crystal; case; method; remark; segregation energy from its most stable site in bulk Mo (negative if bound) (most stable site) [eV]
F at the Σ13 (510)[001] symmetric tilt grain boundary in bcc Mo; 1.32 solute atoms per nm²; DFT-r2SCAN; this method missed its lab check; -2.95